Calculated properties

crystal	space group	method	result
Zr5Sn3Sb	P63/mcm	DFT-r2SCAN	real permittivity ε′ at 633 nm 0.78; ε_2 at 633 nm 19
Au2RuF8	P-1	r2SCAN+rVV10	Bader partial charge averaged over Au sites 1.00 e; Bader partial charge averaged over Ru sites 2.43 e; Bader partial charge averaged over F sites -0.55 e
paraelectric SbSI	Pnma	r2SCAN+rVV10	Sb 5s electron count per atom (filled states) 1.9; occupied Sb 5s band centre relative to the VBM -7.91 eV; Sb 5p electron count per atom (filled states) 2.4; S 3p electron count per atom (filled states) 4.5; occupied S 3p band centre relative to the VBM -2.56 eV; I 5p electron count per atom (filled states) 5.3
CaZrZn	I4/mmm	DFT-r2SCAN	closest Zr–Zn contact distance 2.86 angstrom; closest Ca–Zn contact distance 3.16 angstrom
SrMn3(CO3)4	R32	r2SCAN+U	Bader partial charge averaged over Sr sites 1.69 e; Bader partial charge averaged over Mn sites 1.63 e; Bader partial charge averaged over C sites 2.37 e; Bader partial charge averaged over O sites -1.34 e
Na2CuAlF7	Imma	r2SCAN+U	largest magnetic moment from the spin density integrated over an atomic sphere 0.82 Bohr magnetons; average spin splitting in the highest 1 eV of occupied states 0.004 eV; avg. spin splitting (CBM to CBM + 1 eV) 0.012 eV; stabilization energy of the best altermagnetic state over the best competing magnetic state 0.0 meV per magnetic atom
VNCl4	P-1	r2SCAN+U+rVV10	V 3d electron count per atom (filled states) 3.3; occupied V 3d band centre relative to the VBM -2.61 eV; N 2p electron count per atom (filled states) 3.4; occupied N 2p band centre relative to the VBM -4.11 eV; Cl 3p electron count per atom (filled states) 5.1; occupied Cl 3p band centre relative to the VBM -2.55 eV
Zr3NiIrPtAl3	P-6	DFT-r2SCAN	ε_2 at 0.5 eV excluding the intraband (Drude) term 22; ε_2 at 0.75 eV excluding the intraband (Drude) term 16; ε_2 at 1 eV excluding the intraband (Drude) term 39; ε_2 at 1.25 eV excluding the intraband (Drude) term 37; ε_2 at 1.5 eV excluding the intraband (Drude) term 34; ε_2 at 2 eV excluding the intraband (Drude) term 25
β-Tl2UO2(TeO3)2	-	r2SCAN+rVV10	closest Te–O contact distance 1.85 angstrom; closest U–O contact distance 1.85 angstrom; closest Tl–O contact distance 2.42 angstrom
RbTlNpSe3	P21/m	r2SCAN+rVV10	atomic volume 32 Å3/atom
FrNa2NbSe4	I-42m	r2SCAN+rVV10	average Bader volume of Fr 42.6 Å^3; average Bader volume of Na 11.4 Å^3; average Bader volume of Nb 15.9 Å^3; average Bader volume of Se 45.3 Å^3
Ni(NH3)4(NO2)2	C2/m	r2SCAN+U+rVV10	Ni 3d electron count per atom (filled states) 8.3; occupied Ni 3d band centre relative to the VBM -2.80 eV; O 2p electron count per atom (filled states) 4.5; occupied O 2p band centre relative to the VBM -4.44 eV; N 2p electron count per atom (filled states) 3.8; occupied N 2p band centre relative to the VBM -6.17 eV